Computed values

Ti2Se3 (Cc) by r2SCAN -> worst-axis resistivity scaling figure of merit ρ0 × λ 303 ×10⁻¹⁶ Ω m²
Rh6RuV (P4/mmm) by r2SCAN -> worst-axis resistivity scaling figure of merit ρ0 × λ 7.69 ×10⁻¹⁶ Ω m², transport spin polarisation 16 %
Y2PtZn16 (R3m) by r2SCAN -> worst-axis resistivity scaling figure of merit ρ0 × λ 22.9 ×10⁻¹⁶ Ω m²
Al3PdRh2Zr2Hf (Amm2) by r2SCAN -> worst-axis resistivity scaling figure of merit ρ0 × λ 42.7 ×10⁻¹⁶ Ω m²
NiCoY2 (Amm2) by r2SCAN -> worst-axis resistivity scaling figure of merit ρ0 × λ 184 ×10⁻¹⁶ Ω m²
Zn5Cu6Ge (P2/m) by r2SCAN -> worst-axis resistivity scaling figure of merit ρ0 × λ 11.1 ×10⁻¹⁶ Ω m²
IrLa3C4 (C2/m) by r2SCAN -> worst-axis resistivity scaling figure of merit ρ0 × λ 69.7 ×10⁻¹⁶ Ω m²
MoW2Ta (Pmmm) by r2SCAN -> worst-axis resistivity scaling figure of merit ρ0 × λ 10.7 ×10⁻¹⁶ Ω m²
Al4CoLa2Ge2 (I4/mmm) by r2SCAN -> worst-axis resistivity scaling figure of merit ρ0 × λ 146 ×10⁻¹⁶ Ω m², transport spin polarisation 54 %
Cu2Y3La (P4/mmm) by r2SCAN -> worst-axis resistivity scaling figure of merit ρ0 × λ 28.3 ×10⁻¹⁶ Ω m²
Y2Ir4ZnSn3 (P-4m2) by r2SCAN -> worst-axis resistivity scaling figure of merit ρ0 × λ 25.7 ×10⁻¹⁶ Ω m²
KLiFe2P2 (P4mm) by r2SCAN -> worst-axis resistivity scaling figure of merit ρ0 × λ 220 ×10⁻¹⁶ Ω m²